DFT results

ordered Hf0.5Zr0.5O2 (Pmmn, #59), uniaxially strained by -0.8% along [001]
functional: GGA-PBE
average volume per atom: 11.3 Å^3/atom

MgTi4O8 (R-3m, #166), +1.6% (0001) biaxial strain
functional: GGA-PBEsol
mean density of states in a window of roughly ±0.4 eV centred on EF: 0.330 states/eV per atom
E_strain: 5.347 meV/atom
avg. in-plane stress (+ = tension): 5.034 GPa

ordered Ta0.2Nb0.8P (C2/m, #12)
functional: PET-OMat-S (machine-learned potential)
softest optical mode frequency at q = 0 (negative if unstable): -65.30 1/cm

HfZr2TiN4 (Cccm, #66)
functional: optB88-vdW
computed bandgap: 0.00 eV

Zr4CN3 (Cmmm, #65), uniaxially strained by -2% along [001]
functional: SCAN
mean density of states in a window of roughly ±0.2 eV centred on EF: 0.266 states/eV per atom

Ge3SiO8 (R-3), +1.2% biaxial strain in the (0001) plane
functional: GGA-PBEsol
average volume per atom: 8.5 Å^3/atom

BeZnS2 (R3m, #160)
functional: PBE+U
effective mass of electrons: 0.41 m_0

In3GaAl2N6 (P3m1, #156)
functional: GGA-PBEsol
mh* (harmonic average over directions): 0.324 m_0